- CsRb3I4 (space group Pm-3m): r2SCAN+rVV10 formation energy from the elements -1.72 eV atom⁻¹
- tetragonal intermetallic CaAuZn2Sn (space group I4mm, no. 107): DFT-r2SCAN DOS(E_F) 0.38 per eV per atom